DFT results

We ran PBE+U on Eu2Zr2Si3Sb5 (space group P-4m2) and found that its unit-cell edge length a is 3.879 Å and its c-axis lattice parameter is 19.61 Å.
We ran r²SCAN+D3(BJ) on Al4SSe3 (space group P3m1, #156) (biaxial ε∥ = +0.8%, (0001) plane) and found that its unit-cell edge length a is 3.722 Å, its c-axis lattice parameter is 16.23 Å, its density is 3.215 g/cm³, its average distance from each atom to its closest neighbor is 2.416 Å, its min. Al–1NN distance is 2.354 Å and its maximum distance from Al to its first-shell neighbors is 2.572 Å.
When Co9FeMnPt (space group P3m1, #156) (biaxial ε∥ = +2%, (0001) plane) is calculated with PBE, the unit-cell edge length a is 5.183 Å, the c-axis lattice parameter is 6.158 Å, the density is 9.693 g/cm³, the average distance from each atom to its closest neighbor is 2.514 Å, the min. Pt–1NN distance is 2.558 Å and the maximum distance from Pt to its first-shell neighbors is 2.592 Å.
We ran PBE+U on F5NiOSn (space group C2/m, #12) and found that its unit-cell edge length a is 9.347 Å, its unit cell dimension b is 6.476 Å, its c-axis lattice parameter is 8.268 Å and its conventional unit cell angle β is 123.0 °.